Simulation summary

According to DFT-r2SCAN, Al5As3Sb2 in R3m, no. 160 (remark: without LO-TO splitting) has a highest phonon wavenumber at q = 0 (without LO–TO splitting) of 379 1/cm.
According to AK13, MgSiAsP in I212121, no. 24 has a calculated E_g (direct) of 2.551 eV.